| formula | space group | theory | volume [Å³/atom] |
|---|---|---|---|
| SrLa3Ni2O8 | Amm2 | r²SCAN+U | 13 |